compound & case & functional & remark & result \\
\hline
decomposition of surface-bound Al(C2H5)2F to surface-bound Al(C2H5)F and C2H5 on aluminum-terminated Ni2Al3(10-11) & - & rev-vdW-DF2 & this method puts whole depositions too far uphill & energy change of the surface reaction, each species adsorbed on its own -0.29 eV \\
HfSi(210) surface reaction HCHO* → CH2* + O* (Si-terminated slab, cell edges b < c < a) & - & optB88-vdW//rev-vdW-DF2 & not checked against measurements & energy change of the surface reaction, each species adsorbed on its own -1.67 eV \\
otherwise clean silicon (001) surface with (2×1) terraces separated by rebonded SB steps & reaction CH3* + H* → CH4(g) (recombinative desorption) at two neighbouring rebonded atoms at a step's foot (Ge-CH3 and Ge-H), 4.73 nm² slab cell & rev-vdW-DF2//r²SCAN+rVV10 & not checked against measurements; a structure isn't fully relaxed; its electronic state is in doubt; other bonds change too; the steps were kept buckled, though a level form with spins is lower in some methods & ΔE_rxn (separated products) 0.80 eV; desorption energy of the gaseous product 0.01 eV \\
H elimination from adsorbed CH2OH to adsorbed HCHO on Si-terminated ZrSi2(021) (lattice axes c < a < b) & - & rev-vdW-DF2 & not checked against measurements & energy change of the surface reaction, each species adsorbed on its own -0.42 eV \\
reaction ZrCl* → Zr* + Cl* on Al-terminated D023-ZrAl3(110) & - & RPBE//rev-vdW-DF2 & this method puts whole depositions too far uphill & energy change of the surface reaction, each species adsorbed on its own 0.86 eV \\
the reaction HI* → H* + I* on Si-terminated CoSi2(111) & - & optB88-vdW//rev-vdW-DF2 & not checked against measurements & energy change of the surface reaction, each species adsorbed on its own -1.35 eV \\
surface reaction CH3(a) → CH2(a) + H(a) on Mo(321) with CH3 preadsorbed at 7.2 nm⁻² & simulation cell of 1.11 nm² in the surface plane & rev-vdW-DF2 & not checked against measurements; the search may have missed a lower arrangement of the layer & energy change of the surface reaction, each species adsorbed on its own -0.52 eV \\
the reaction H2* + F* → HF* + H* on Ru/Si-terminated CsCl-type RuSi(110) precovered with 15.4 F per nm² & 0.97 nm² cell & r²SCAN+rVV10//rev-vdW-DF2 & not checked against measurements; the surface itself rearranges; the layer rearranges into a lower form than its reference; an adsorbed state may be short-lived; the layer has a lower arrangement that the search missed; the search may have missed a lower arrangement of the layer; may include a further rebuilding of the surface; the layer is metastable & energy change of the surface reaction, each species adsorbed on its own -0.52 eV \\
reaction MoBr4* + SiI3* → MoBr3* + SiBrI3* on Mo/Si-terminated tetragonal MoSi2(110) & - & r²SCAN+rVV10//rev-vdW-DF2 & this method puts whole depositions too far uphill & energy change of the surface reaction, each species adsorbed on its own 1.24 eV \\
amorphous La2Hf2O7 & reaction Hf-O + HF → Hf-F + H-O of one molecule with one Hf-O bond, at one 2.3 Å bond picked as typical, with the attacked Hf bonded to 7 O, and the leaving O to 3 Hf and 2 La at angles of 80°, 93°, 99° and 159° to the bond & rev-vdW-DF2 on r²SCAN+rVV10 geometries & the same calculation in r2SCAN+rVV10 missed its lab check on reaction energies; a learned potential made the glass; other bonds change too; the search is unsure in glasses with a metal; the molecule falls apart with no barrier; the attacked bond doesn't fully break & reaction energy relative to the gas-phase molecule and the pristine glass (negative = exothermic) 0.10 eV \\
the reaction CCHCHCC* → CCHCHC* + C* on Rh(100) & - & optB88-vdW//rev-vdW-DF2 & not checked against measurements & energy change of the surface reaction, each species adsorbed on its own -0.90 eV \\
the reaction SiH3Cl* → SiH3* + Cl* on Ni-terminated δ-Ni2Si(100) (axes b < a < c) precovered with 5.7 CO per nm² & 1.05 nm² cell & r²SCAN+rVV10//rev-vdW-DF2 & not checked against measurements; the layer rearranges into a higher form than its reference, and a lower one may exist; it may split as it lands & energy change of the surface reaction, each species adsorbed on its own 0.01 eV \\